Computed values

compound; symmetry; method; volume per atom [Å3/atom]
Ag2IBr; P4/mmm; DFT (PBE); 26.0